Ti₂Pt₃Zn in C2/m
functional: r²SCAN+rVV10
average DOS within approximately ±0.4 eV of the Fermi level: 0.506 states/eV per atom
electron spin polarization in an energy window around EF: 15.89 %
largest single-site spin moment (m_max): 0.822 Bohr magnetons

Y₂NiAl₄Si₂ in C2/m
functional: DFT-PBEsol
average DOS within approximately ±0.4 eV of the Fermi level: 0.322 states/eV per atom

TaMo₄S₆Se₄ in Cm
functional: DFT (r2SCAN)
average DOS within approximately ±0.4 eV of the Fermi level: 0.231 states/eV per atom

Ca₂Rh₃CuSb₄ in P4̄m2, neutral H in an interstitial position (Hᵢ), 30-atom cell
functional: TM
average DOS within approximately ±0.4 eV of the Fermi level: 0.515 states/eV per atom